| formula | space group | functional | remark | excess enthalpy over a mechanical mixture of Immm Ca2MgSe3 and Immm Sr2MgSe3 [meV per atom] |
|---|---|---|---|---|
| ordered Sr0.5Ca1.5MgSe3 | C2 | HSE06 hybrid DFT | doubtful: it includes the strain energy of another functional's geometry | 4.568 |